harmonic transition-state theory on RPBE//rev-vdW-DF2 gives adsorbed CH3CCH → adsorbed CH2CCH + adsorbed H on θ-CuAl2(101) with Al/Cu termination a log10 of the forward rate constant in s⁻¹ at 200 °C of -3.6, a log10 of the forward rate constant in s⁻¹ at 300 °C of -0.7, a log10 of the forward rate constant in s⁻¹ at 400 °C of 1.3, a log10 k_b (s⁻¹ per site, unit coverages) at 300 °C of 3.9 and a log10 of the reactive sticking coefficient at 300 °C of -7.9.